Calculated properties

formula; system; method; remark; energy of the proposed path's top above the adsorbed reactant [eV]
process Ti(NH2)F4(a) → Ti(HF)(NH)F3(a) at the N/Ti-terminated TiN(100) surface; -; optB88-vdW//rev-vdW-DF2; "the same calculation in rev-vdW-DF2 missed its lab check; no saddle, and the path may rise further"; 1.71
the reaction Ru(CH3C(CH)C(CH2)CH3)* → Ru* + CH3C(CH)C(CH2)CH3* on Ru(10-15); -; r2SCAN+rVV10//rev-vdW-DF2; "the same calculation in rev-vdW-DF2 missed its lab check; no saddle was found on the path"; 0.80
reaction Ir(CH2CHCH2)2(CH2CCH2)* → Ir(CH2CHCH2)2* + CH2CCH2* on Si-terminated IrSi(011) (axes b < a < c); -; r2SCAN+rVV10//rev-vdW-DF2; "the same calculation in rev-vdW-DF2 missed its lab check; the barrier may be far too high, as the path may not begin at the reactant's lowest pose; no saddle was found on the path"; 0.82
dissociation of adsorbed Rh(CH2CHCH2)3 to adsorbed Rh(CH2CHCH2)2 and CH2CHCH2 on the Rh(111) surface with NH preadsorbed at a coverage of 5.7 nm⁻²; supercell area of 1.57 nm²; RPBE//rev-vdW-DF2; "no saddle, and the path may rise further; the reactant is unbound in this method, so this means little"; 1.61